{"formula": "TaSiSe2", "sg": "P63/mmc", "xc": "DFT (PBEsol)", "lowest optical phonon at the zone centre (negative if imaginary) [cm⁻¹]": 16.63}
{"formula": "MgV2O6", "sg": "P-31m", "xc": "G0W0+BSE", "binding energy of the lowest direct exciton [eV]": 0.582, "energy of the lowest bright exciton [eV]": 2.402}
{"formula": "Sc3SbO3", "sg": "C2/m", "xc": "DFT (PBEsol)", "density of states within about 0.4 eV of the Fermi level [states/eV per atom]": 0.238}
{"formula": "Sn7S2Se2Te3", "sg": "R-3m", "xc": "optB88-vdW", "remark": "doubtful: it includes the strain energy of another functional's geometry", "formation energy [eV per atom]": -0.46}